Computed values

MgHg3CdSe5 (Imm2), P = 4.5 GPa; EV93; onset of strong absorption (10 per μm) 2.181 eV; reflectance at 589 nm 25.86 %; refractive index at 589 nm 3.006; extinction coefficient at 193 nm 1.664
NiRbO6I (P312), P = 4.5 GPa; r²SCAN; onset of strong absorption (10 per μm) 2.034 eV; reflectance at 589 nm 28.32 %; refractive index at 589 nm 3.123; extinction coefficient at 589 nm 0.654; refractive index at 193 nm 1.331; extinction coefficient at 193 nm 0.659
Ca4TeSF4 (Cmmm), uniaxially strained by +1.2% along [010]; r²SCAN; onset of strong absorption (10 per μm) 3.634 eV; reflectance at 589 nm 13.70 %; refractive index at 589 nm 2.175; extinction coefficient at 589 nm 0.000; refractive index at 193 nm 1.770; extinction coefficient at 193 nm 1.857
orthorhombic perovskite TiCdO3 (Pnma), ε = +1.6% along [001], all other strain components zero; evGW0@r2SCAN; onset of strong absorption (10 per μm) 4.130 eV; reflectance at 589 nm 17.29 %; refractive index at 589 nm 2.423; extinction coefficient at 589 nm 0.000; refractive index at 193 nm 1.724; extinction coefficient at 193 nm 1.179
CdCa2O2I2 (C2/m); r²SCAN; onset of strong absorption (10 per μm) 4.253 eV; reflectance at 589 nm 13.85 %; refractive index at 589 nm 2.185; extinction coefficient at 589 nm 0.000; refractive index at 193 nm 2.554; extinction coefficient at 193 nm 1.764
Zn5STe4 (I-4); optPBE-vdW; onset of strong absorption (10 per μm) 2.334 eV; reflectance at 589 nm 31.11 %; refractive index at 589 nm 3.497; extinction coefficient at 589 nm 0.290; refractive index at 193 nm 1.392; extinction coefficient at 193 nm 2.326
ST12 Ge, (100) plane strained biaxially by +3%, remaining dimensions unchanged; DFT-LDA; onset of strong absorption (10 per μm) 0.954 eV; reflectance at 589 nm 64.79 %; refractive index at 589 nm 5.374; extinction coefficient at 589 nm 4.520; refractive index at 193 nm 0.757; extinction coefficient at 193 nm 2.435 [measured: unstrained Ge (diamond, Fd-3m): refractive index = 4 (298 K)]
Ca5B3O9F (Cm), +6.75% [100]/[010] shear strain; HSEsol; onset of strong absorption (10 per μm) 7.726 eV; reflectance at 589 nm 6.000 %; refractive index at 589 nm 1.649; extinction coefficient at 589 nm 0.000; refractive index at 193 nm 1.878; extinction coefficient at 193 nm 0.002
CoCu2I4 (Fmm2), (001) plane strained biaxially by +2.25%, remaining dimensions unchanged; GGA-PBEsol; onset of strong absorption (10 per μm) 0.847 eV; reflectance at 589 nm 12.76 %; refractive index at 589 nm 1.958; extinction coefficient at 589 nm 0.477; refractive index at 193 nm 2.553; extinction coefficient at 193 nm 1.421
ZnN6 (C2); vdW-DF2; onset of strong absorption (10 per μm) 3.852 eV; reflectance at 589 nm 13.13 %; refractive index at 589 nm 2.137; extinction coefficient at 589 nm 0.000; refractive index at 193 nm 0.681; extinction coefficient at 193 nm 1.695
Bi2SeO6 (Cmce); HSE; onset of strong absorption (10 per μm) 2.710 eV; reflectance at 589 nm 21.80 %; refractive index at 589 nm 2.747; extinction coefficient at 589 nm 0.108; refractive index at 193 nm 2.869; extinction coefficient at 193 nm 1.050
AgTaO3 (C2/m); rev-vdW-DF2; onset of strong absorption (10 per μm) 3.161 eV; reflectance at 589 nm 19.57 %; refractive index at 589 nm 2.587; extinction coefficient at 589 nm 0.013; refractive index at 193 nm 1.998; extinction coefficient at 193 nm 1.269
Ta2O5 (C2/m); HSE; onset of strong absorption (10 per μm) 5.222 eV; reflectance at 589 nm 8.607 %; refractive index at 589 nm 1.830; extinction coefficient at 589 nm 0.000; refractive index at 193 nm 2.079; extinction coefficient at 193 nm 0.580 [measured: Ta2O5 (phase not stated): refractive index = 2.28 (at 400 nm)]
HfSiC2 (R3m), uniaxially strained by +1.5% along [0001]; GGA-PBEsol; onset of strong absorption (10 per μm) 1.645 eV; reflectance at 589 nm 37.42 %; refractive index at 589 nm 3.815; extinction coefficient at 589 nm 1.096; refractive index at 193 nm 2.206; extinction coefficient at 193 nm 2.107
alpha-SeO2; GW (G₀W₀@r2SCAN); onset of strong absorption (10 per μm) 5.803 eV; reflectance at 589 nm 10.80 %; refractive index at 589 nm 1.979; extinction coefficient at 589 nm 0.000; refractive index at 193 nm 2.897; extinction coefficient at 193 nm 0.829 [measured: refractive index = 1.76 (at 589 nm)]
In2Al3AgSe8 (P-4); HSE; onset of strong absorption (10 per μm) 3.519 eV; reflectance at 589 nm 19.90 %; refractive index at 589 nm 2.610; extinction coefficient at 589 nm 0.035; refractive index at 193 nm 2.431; extinction coefficient at 193 nm 1.624
Mg2PbCl6 (P-31m), +1.12% [1-100]/[11-20] shear strain; GGA-PBEsol; onset of strong absorption (10 per μm) 4.199 eV; reflectance at 589 nm 12.25 %; refractive index at 589 nm 2.077; extinction coefficient at 589 nm 0.000; refractive index at 193 nm 1.302; extinction coefficient at 193 nm 0.768
NaCs2SbF6 (Fm-3m); HSE; onset of strong absorption (10 per μm) 5.617 eV; reflectance at 589 nm 5.064 %; refractive index at 589 nm 1.581; extinction coefficient at 589 nm 0.000; refractive index at 193 nm 0.559; extinction coefficient at 193 nm 1.443
B6NP5 (Pmm2), under biaxial strain of -3% in the (001) plane; GGA-PBEsol; onset of strong absorption (10 per μm) 3.398 eV; reflectance at 589 nm 28.94 %; refractive index at 589 nm 3.328; extinction coefficient at 589 nm 0.046; refractive index at 193 nm 3.474; extinction coefficient at 193 nm 3.477
LaSeO (Cmce), same cell size and shape as LaSO; evGW0@PBEsol; onset of strong absorption (10 per μm) 3.708 eV; reflectance at 589 nm 18.73 %; refractive index at 589 nm 2.526; extinction coefficient at 589 nm 0.000; refractive index at 193 nm 2.219; extinction coefficient at 193 nm 1.081
Co2BaF6 (P-31m); GGA-PBEsol; onset of strong absorption (10 per μm) 5.873 eV; reflectance at 589 nm 4.183 %; refractive index at 589 nm 1.514; extinction coefficient at 589 nm 0.014; refractive index at 193 nm 1.697; extinction coefficient at 193 nm 0.545
ScNa3F6 (Fm-3m); GGA-PBEsol; onset of strong absorption (10 per μm) 7.178 eV; reflectance at 589 nm 3.072 %; refractive index at 589 nm 1.425; extinction coefficient at 589 nm 0.000; refractive index at 193 nm 1.665; extinction coefficient at 193 nm 0.102 [measured: ScNa3F6 (β, P21/c): refractive index = 1.368 (at 589 nm, in the basal plane)]
Bi2SiN2O2 (P-3m1), same cell size and shape as Bi2CN2O2; evGW0@r2SCAN; onset of strong absorption (10 per μm) 2.026 eV; reflectance at 589 nm 28.61 %; refractive index at 589 nm 3.197; extinction coefficient at 589 nm 0.547; refractive index at 193 nm 2.561; extinction coefficient at 193 nm 1.577
Al4CO4 (Cmc21), +1% uniaxial strain along [100]; r2SCANh; onset of strong absorption (10 per μm) 5.920 eV; reflectance at 589 nm 7.681 %; refractive index at 589 nm 1.767; extinction coefficient at 589 nm 0.000; refractive index at 193 nm 2.177; extinction coefficient at 193 nm 0.189 [measured: unstrained Al4CO4 (orthorhombic): refractive index = 1.985 (at 589 nm, least principal value)]